{"compound": "iron cobalt nickel boride Fe3Co2Ni3B4", "space_group": "Cm", "method": "optPBE-vdW", "remark": "doubtful: it includes the strain energy of another functional's geometry", "energy of mixing from Co5Ni3B4 and Fe5Ni3B4 in the Amm2 structure [meV/atom]": -0.460}
{"compound": "Sc4Rh2CoZn intermetallic", "space_group": "R-3m", "system": "titanium substitutional on scandium (Ti_Sc) (next to 1 Co, 4 Rh, 6 Sc and 3 Zn), 1 of 16 replaced", "method": "PET-OMat-S (machine-learned potential)", "substitution energy [eV]": 0.32}
{"compound": "La2Ni3AlGe4", "space_group": "C222", "system": "Si substituting for Ge (site 1 of 3), 1 in 12", "method": "v2-sregTM", "density of states within about 0.4 eV of the Fermi level [states/eV per atom]": 0.422}
{"compound": "Ti3WCo2", "space_group": "P4/mmm", "method": "r2SCAN+rVV10", "density of states within about 0.2 eV of the Fermi level [states/eV per atom]": 0.822}
{"compound": "InTeS2", "space_group": "R-3m", "method": "r2SCAN+D3(BJ)", "density of states within about 0.2 eV of the Fermi level [states/eV per atom]": 0.329, "mean Fermi velocity [10⁵ m/s]": 5.575}
{"compound": "Ti4SiBi2(101) surface", "space_group": "I4/mcm", "system": "film thickness 8.9 Å", "method": "HSEsol", "density of states within about 0.2 eV of the Fermi level [states/eV per atom]": 0.627}
{"compound": "RuWO5", "space_group": "Pmma", "system": "(100) surface, 3.8 Å film", "method": "HSE03", "remark": "doubtful", "density of states within about 0.2 eV of the Fermi level [states/eV per atom]": 0.367}
{"compound": "lanthanum scandium nickel silicide LaScNi2Si2", "system": "slab model of the (11-20) surface, ca. 8 Å thick, in the ordered crystal's own setting, outermost La sites occupied by Ce", "method": "PBEsol", "remark": "doubtful", "magnetic moment [μB/atom]": 0.06}
{"compound": "strontium silver chromium telluride SrAgCrTe3", "space_group": "P21/m", "system": "(010) face, film thickness 4.2 Å", "method": "r²SCAN", "work function [eV]": 4.78}
{"compound": "TiSn4S9Se", "space_group": "P1", "system": "neutral sulfur vacancy (V_S) (site 6 of 9), 30-atom simulation cell", "method": "rVV10", "theoretical gap between filled and empty levels [eV]": 0.019}
{"compound": "lithium niobium fluoride Li2NbF6", "space_group": "P-31m", "method": "PBEsol", "density of states within about 0.2 eV of the Fermi level [states/eV per atom]": 1.499}
{"compound": "palladium monosilicide", "space_group": "P4/nmm", "method": "r²SCAN", "density [g/cm³]": 7.861, "mean distance to the nearest neighbour [Å]": 2.449, "mean distance from Pd to its 10 nearest neighbours [Å]": 2.679, "measured": "PdSi (MnP type, Pnma): density 7.693 g/cm³ (X-ray density)"}
{"compound": "RhPt4 intermetallic", "space_group": "R-3m", "method": "PET-OMAD-S (machine-learned potential)", "remark": "without LO-TO splitting", "highest zone-center phonon [cm-1]": 212}
{"compound": "BaPtZn3", "space_group": "I4mm", "system": "(100) surface, 8.8 Å film", "method": "PBEsol", "remark": "doubtful: the cells may differ in a second way, such as a distortion that only some of them made, so their differences needn't come from the stated change", "density of states within about 0.2 eV of the Fermi level [states/eV per atom]": 0.503}
{"compound": "V4W5 intermetallic", "space_group": "I4/mmm", "system": "neutral tungsten-on-vanadium antisite (W_V), 27-atom simulation cell", "method": "r²SCAN", "mean outward shift of the defect site's first shell of neighbours [Å]": 0.015, "largest shift of a host atom [Å]": 0.020}
{"compound": "hafnium selenide Hf3Se", "space_group": "I-4", "system": "(110) face, film thickness 15.3 Å", "method": "PBEsol", "work function [eV]": 3.38}
{"compound": "titanium telluride Ti2Te3", "space_group": "R-3", "system": "neutral titanium vacancy (V_Ti) (6-fold site), 30-atom simulation cell", "method": "r2SCAN+SOC", "density of states within about 0.4 eV of the Fermi level [states/eV per atom]": 0.618}
{"compound": "In4AlP2Sb3", "space_group": "P1", "system": "neutral hydrogen interstitial defect (H_i), 30-atom supercell, elemental reference states", "method": "SOGGA11", "remark": "doubtful: it includes the strain energy of another functional's geometry", "formation energy [eV]": 0.98}
{"compound": "Cs4Pb2Cl4IBr3", "space_group": "Amm2", "method": "LDA", "remark": "doubtful: it includes the strain energy of another functional's geometry", "energy of mixing from Cs2PbCl2Br2 and Cs2PbCl2I2 in the I4/mmm structure [meV/atom]": 2.139}
{"compound": "bcc tantalum", "method": "HISS", "density of states within about 0.4 eV of the Fermi level [states/eV per atom]": 1.044}
{"compound": "Mg2Sn2GeO8(100) surface", "space_group": "C2/m", "system": "film thickness 15.0 Å", "method": "HSE06", "surface energy [J/m2]": 0.75}
{"compound": "TiCo2Al", "space_group": "Imm2", "system": "(100) surface, 9.2 Å film", "method": "PET-OMat-S (machine-learned potential)", "surface energy [J/m2]": 2.34}
{"compound": "Mg3NbIr4 intermetallic", "space_group": "P4/mmm", "system": "lead substitutional on magnesium (Pb_Mg) (site 3 of 3), 1 of 12 replaced", "method": "r2SCAN+SOC", "density of states within about 0.4 eV of the Fermi level [states/eV per atom]": 0.189}
{"compound": "chromium diphosphide(100) surface", "space_group": "C2/m", "system": "film thickness 17.6 Å", "method": "MS1", "work function [eV]": 4.56}
{"compound": "strontium orthostannate", "space_group": "Cmce", "system": "copper substitutional on tin (Cu_Sn), 1 of 4 replaced", "method": "r²SCAN", "substitution energy [eV]": 5.14}
{"compound": "BaPdZn2 intermetallic", "space_group": "R3m", "system": "(11-20) face, film thickness 8.8 Å", "method": "r²SCAN", "work function [eV]": 2.91}
{"compound": "BaCaZnIn intermetallic", "space_group": "F-43m", "system": "(110) face, film thickness 13.9 Å", "method": "PBEsol", "surface energy [J/m2]": 0.58}
{"compound": "RhAsS", "space_group": "Pmn21", "method": "r²SCAN", "formation energy [eV/atom]": -0.73}
{"compound": "AgAuCuSn intermetallic", "system": "slab model of the (010) surface, ca. 9 Å thick, in the ordered crystal's own setting, outermost Ag sites occupied by Pd", "method": "r²SCAN", "work function [eV]": 4.65}
{"compound": "BaMnAs2O8(100) surface", "space_group": "C2/m", "system": "film thickness 8.1 Å", "method": "r²SCAN", "remark": "not the ground state", "mean distance to the nearest neighbour [Å]": 1.771, "distance between the film's outermost nuclei [Å]": 7.604, "shortest distance between two atoms [Å]": 1.668}
{"compound": "titanium niobium antimonide TiNbSb", "space_group": "I4mm", "system": "(100) face, film thickness 5.3 Å", "method": "PBEsol", "surface energy [J/m2]": 1.97}
{"compound": "tin sesquiselenide(10-11) surface", "space_group": "R-3c", "system": "film thickness 5.8 Å", "method": "HSE06", "remark": "doubtful: this k-mesh is coarse for a metal", "electron affinity [eV]": 4.50}